Calculated properties

crystal, system, functional, energy of substitution [eV]
Hg1 Se2 Te1, "sulfur atom occupying a selenium lattice site in a sheet, 1/24 substitution", HSE06, 0.15